Formula	Symmetry	Method	Refractive index at 589 nm (E ⊥ c)	Refractive index along the c axis at 589 nm
Np(BH4)4	P42/nmc	r2SCAN+rVV10 shifted to the HSE06 gap	1.63	1.64